First-principles data

interstitial O in the subsurface region of the N-terminated ε-TaN (10-11) surface (1.2 O/nm², most stable site at a depth of 2.15–4.3 Å) was studied in rev-vdW-DF2, where its vibrational frequency of O in the fixed host (lowest of three modes) equals 633 cm⁻¹, its vibrational frequency of O in the fixed host (middle of three modes) equals 672 cm⁻¹ and its vibrational frequency of O in the fixed host (highest of three modes) equals 685 cm⁻¹.